First-principles data

α-cristobalite SiO2(101) surface with 4.9 single silanol groups per nm², band of the O-H stretch of weakly hydrogen-bonded OH bonded to Si (one mode per cell) at the reacting site before the step O-Ru(C5H5)(CO)2* + H2O → O-Ru(OH)(CO)2* + CpH (earlier: RuCpEt(CO)2 binds at O-H and loses Et as C2H6), 1.6 nm² cell | r2SCAN+rVV10 (remark: not checked against measurements) | infrared intensity (per cell, field normal to the surface): 59 km/mol
Ni in place of Sc at the Σ = 3 (112) symmetric tilt grain boundary (tilt axis [1-10]) in L1_2 Al3Sc, one solute atom per 1.64 nm² | PBEsol (remark: not checked against measurements; the cut leaves faces that lie above the crystal's plain ones) | Rice-Wang change in the work of separation per solute atom (negative if embrittling) (solute at its most stable site on either fracture surface): -1.03 eV
Ir(111) (clean), band of the Ir-H stretch of IrH bonded to 9 Ir (one mode per cell) at the reacting site before the step Me* + H* → CH4 (earlier: CH4 dissociates at a bond to H), 1.0 nm² cell | r2SCAN+rVV10 | mean length of the stretching bonds: 1.591 Å | Cartesian force constant between the bond's two atoms (along the bond): 16.6 eV/Å²
amorphous In-Zn oxide (In:Zn = 5:1), Zn atom (neighbours O at 1.95, 2.00 and 2.07 Å; H at 1.65 Å; nearest metal In at 3.10 Å; 1.65 Å from the defect) at an O vacancy holding two H (charge 0; as two H on metals; the missing O was bonded to 2 In and 1 Zn; nearest metals Zn at 2.0 Å, In at 2.2 Å, In at 2.5 Å, Zn at 2.7 Å and In at 3.5 Å) | LAK on r2SCAN geometries (remark: such values missed their lab check; a learned potential made the glass; includes a lasting rearrangement of the glass) | quadrupole coupling C_Q of ⁶⁷Zn: 13.2 MHz | field-gradient asymmetry η: 0.40
bare InN(11-20) surface, reaction Mg(C5H5)2(g) → MgC5H5* + C5H5* (dissociative adsorption; MgC5H5 goes to the N atom and C5H5 to the In atom) at two top atoms that face each other across a trough (bare In and bare N), 1.40 nm² cell | r2SCAN+rVV10 | zero-point correction to the adsorption energy before reaction: 0.00 eV | zero-point correction to the reaction energy (from the separated reactants to the product): -0.05 eV
monoclinic gallium oxide, point defect C_{i}, charge +1, spin 1/2, about C1 symmetry, nucleus: O with 1 C at 1.34 Å and 2 Ga at 1.93 to 2.05 Å, 1.34 Å from the atom with the most spin | PBEsol on HSE06 geometries (remark: this charge is never the stable one; the sign means little, as η is near 1) | quadrupole coupling eQVzz/h of ¹⁷O: 7.12 MHz
bare GaP(110) surface, neutral Se atom on P's site, 1.25 nm² cell | r2SCAN+rVV10 | mean length of the Se atom's bonds to the host (in the top atomic layer): 2.48 Å | mean length of the Se atom's bonds to the host (in the second atomic layer): 2.52 Å | mean length of the Se atom's bonds to the host (in the third atomic layer): 2.54 Å | mean length of the Se atom's bonds to the host (in the fourth atomic layer): 2.52 Å | mean length of the Se atom's bonds to the host (in the sixth atomic layer): 2.52 Å
an extra Sn atom in amorphous Ta40W35Si25, relaxed from the largest voids, mean over sites | PBEsol on r2SCAN geometries (remark: the same calculation in r2SCAN missed its lab check; a learned potential made the glass; an estimate, as the glass settled further at some sites; single hops understate the barrier to diffusion) | solution energy at the easiest hop's saddle (against bulk Sn): 3.57 eV
Ta2C (space group P-3m1), Cl migration by the interstitial mechanism, at rest Cl takes a site of C and pushes that atom out | r2SCAN+rVV10 on rescaled r2SCAN geometries (remark: not checked against measurements; the lowest interstitial has a host atom off its site, which may take a high barrier to reach; in the undisturbed crystal it would dissolve less, bind to vacancies more strongly and perhaps move faster; one hop wasn't confirmed by a DFT saddle, so a barrier may be higher; reaching this path from the most stable site may cost more) | migration barrier for diffusion within the (001) plane (without zero-point energy): 2.40 eV | migration barrier for diffusion within the (001) plane (with zero-point energy from r2SCAN): 2.40 eV
chlorine–oxygen-vacancy complex in the vicinity of the Si(001)–Si4O5N2 interface, 0.3 Å into the amorphous Si4O5N2 from interface 1 | HSE06 (remark: one site in one model; its depth differs with its charge; not checked against measurements) | binding energy (positive if bound) relative to a free Cl atom (charge 0 before and after): 1.87 eV | binding energy (positive if bound) relative to a free Cl atom (Fermi level at mid-gap of Si): 1.87 eV
bilayer of GaSe-type GaInS2 (S-In-Ga-S from the bottom) on GaSe in AbbA CaaC stacking, sites lettered from the bottom, anions in capitals, strained to a common lattice | r2SCAN+rVV10 (remark: not checked against measurements) | energy relative to AbbA BccB stacking: -1.86 meV per unit cell | interlayer spacing between the facing atomic planes: 3.187 Å | electrostatic potential step (vacuum above minus below): 336.9 mV | interlayer shear mode of rigid layers: 14.0 cm-1 | interlayer breathing mode of rigid layers: 26.1 cm-1 | electron transfer from the lower layer to the upper: 0.92 ×10¹² cm⁻²
zinc-blende Si0.5Ge0.5, (C_{Si} + H_{i}) complex, an ordered alloy, net spin 0 μB at charge +1 and 1 μB at charge 0 | r2SCAN (remark: the same atoms are lower as another defect; one charge would lose its carrier to a band; such barriers missed their lab check, and real ones can be far lower) | classical capture barrier from the configuration-coordinate curves (hole capture at charge 0): 0.05 eV | Marcus capture barrier (hole capture at charge 0): 0.05 eV
ZnSe (F-43m) with I on 3.12% of the Se sites (6.9×10²⁰ cm⁻³), periodic array of neutral dopants, at the undoped r2SCAN lattice, no spin-orbit coupling | TASK on r2SCAN geometries (remark: not checked against measurements) | Fermi level above the conduction band edge (undoped host with as many electrons in rigid bands): 1.035 eV | density of states at the Fermi level (undoped host with as many electrons in rigid bands): 2.1e+21 per eV per cm³
Pd cluster of 5 atoms on β-Si3N4(10-10) carrying 4.5 NH2/nm² and 4.5 NH/nm², unreacted with the surface | rev-vdW-DF2 (remark: the same calculation in r2SCAN+rVV10 missed its lab check; the flat form isn't level) | energy of the heaped or upright form less the flat-lying form: -0.84 eV
shorted metal-ferroelectric-metal structure of Pca2_1 ZrO2(111) with Ru(0001) as top and bottom electrodes, 6 cation planes thick, hcp Ru strained to fit the film, abrupt single-domain model, polarization counted from cubic fluorite, with 1/2 O removed for each outermost cation at its top interface | r2SCAN+rVV10 (remark: not checked against measurements; such voltages were far off in lab checks, mostly with the wrong sign) | built-in voltage (top electron barrier minus bottom, at zero displacement field): -0.25 V
CH3O adsorbed on CO-precovered Ru(0001) with 9.8 CO per nm², 1.02 nm² cell | rev-vdW-DF2 | net Bader charge on the adsorbate: -0.35 e | work function change on adsorption: -0.38 eV | highest harmonic wavenumber of the adsorbate: 3073 cm-1
Si(110), with one H on each top Si atom, etch step (*Si)(*SiH)2SiH + F2(g) → (*Si)(*SiH)2SiF + HF(g) (F2 replacing H), 1.25 nm² cell | HSE06-D3(BJ)//r2SCAN+rVV10 with a CCSD(T) cluster correction (remark: r2SCAN+rVV10 missed its lab check on barriers; a lower path may exist; for an etchant aimed at that atom, though a free one may go elsewhere; no saddle was found; the molecule's second half may instead land elsewhere or escape) | overall barrier (largest rise from any state to a later one, desorption included): 0.09 eV
reconstructed bare m-HfO2 (001), with O swapped for 2 F at 11.4 nm⁻², recoil ejection of HfF from the surface, kick along the outward normal to the group HfF as a whole with ligands that it shared with its neighbours, which has 2 Hf-O, 4 Hf-F and 1 F-Hf bonds to the surface and whose Hf lies 1.22 Å below the highest atom, 1.06 nm² cell at 0 K, one trajectory after a recoil of 20.23 eV, the departing fragment being the kicked atoms with any ligands that hung on them, less any that have broken away | r2SCAN molecular dynamics (remark: may be off, as the trajectory didn't conserve energy well) | rise of the departing fragment (at 131.63 fs): 3.55 Å | rise of the departing fragment (at 159.53 fs): 4.03 Å | rise of the departing fragment (at 192.32 fs): 4.51 Å | rise of the departing fragment (at 231.48 fs): 5.01 Å | rise of the departing fragment (at 271.25 fs): 5.51 Å | rise of the departing fragment (at 310.25 fs): 6.00 Å
4H-silicon carbide, (B_{Si} + Va_{C}) complex, 4H polytype, charge 0, Cs symmetry, local vibrational mode: the 2nd highest of 2, mostly of atoms other than the defect's B, in a phonon gap | RPBE at r2SCAN's lattice (remark: its lab check passed, but had no case like this) | harmonic wavenumber: 701 cm-1
bare w-ZnO(10-10), surface O atom (bonded to 3 Zn, and to Ti of the adsorbate; level with the adsorbate-free surface's top heavy atom; one of 2 alike) beside the adsorbed product of the step Ti(OiPr)4 → Ti(OiPr)3* + OiPr*, coverage 0.75 per nm² | HSE06 ΔSCF on r2SCAN+rVV10 geometries (remark: its lab check passed, but had no case like this; the product may have lower forms) | core-level O 1s binding energy (from the vacuum level of the adsorbate-free surface, calibrated to one measured line): 535.55 eV | core-level O 1s binding-energy shift (relative to the substrate's own line): 0.18 eV
bare Al(111), ordered monolayer of the carboxylic acid C3H6O2 (R-COOH → RCOO* + ½ H2, R = ethyl), 3.63 molecules per nm², 1 per cell | BEEF-vdW on rev-vdW-DF2 geometries (remark: this kind of calculation missed its lab check; such changes were mostly too negative; a thicker slab binds a little more weakly) | change in work function on coating: -1.51 eV
α-In2Se3-type monolayer of Ga2S2Se (S-Ga-Se-Ga-S from the bottom), in a form that is polar, but stacked as AbBaC, on the polar form's lattice | LDA (remark: not checked against measurements; the gap closes away from the polar form, so it's sensitive to the k-mesh) | energy relative to the polar form: 4.09 meV per 5-atom cell
Ti2AlC (space group P63/mmc), interstitial He, most stable site, He next to 2 Ti and 3 Al | r2SCAN | vibrational energy ħω of He in the fixed host (lowest of three modes): 42 meV | vibrational energy ħω of He in the fixed host (middle of three modes): 49 meV | vibrational energy ħω of He in the fixed host (highest of three modes): 49 meV
AlN(0001), with three F for every four top Al atoms, surface F atom (bonded to Al; 0.1 Å below the adsorbate-free surface's top heavy atom; F-Al 1.68 Å) beside intact adsorbed HCl, coverage 1.00 per nm² | r2SCAN on r2SCAN+rVV10 geometries (remark: the slab has an unscreened polarization field; at best metastable, as a reacted form is lower; a bond of the surface opens) | Bader charge of F (ground state): -0.87 e | Bader charge of F (with the core hole, counting its charge): -0.02 e